DFT results

## SiH(SiH3) insertion into H3Si-SiH3
CCSD(T) (PySCF, basis: cc-pV(T+d)Z) results
S–T gap of the attacking species: 57.68 kJ/mol

## B(OCH3) insertion into H3C-SiH3
CCSD(T) (PySCF, basis: def2-TZVPD) results
S–T gap of the attacking species: 286.50 kJ/mol

## the insertion of SiHF into H3C-SiH3
MP2 (PySCF, basis: jun-cc-pV(Q+d)Z) results
S–T gap of the attacking species: 149.25 kJ/mol

## Ga(CH3) insertion into H3Si-SiH3
HSE06 (Psi4) results
S–T gap of the attacking species: 208.04 kJ/mol

## AlH insertion into H3C-SiH3
CCSD(T) (PySCF, basis: cc-pV(T+d)Z) results
S–T gap of the attacking species: 182.34 kJ/mol

## the insertion of GaF into H3Si-SiH3
MP2 (PySCF, basis: jun-cc-pV(Q+d)Z) results
S–T gap of the attacking species: 394.34 kJ/mol

## Al(NH2) insertion into H3Si-SiH3
MP2 (PySCF) results
S–T gap of the attacking species: 227.74 kJ/mol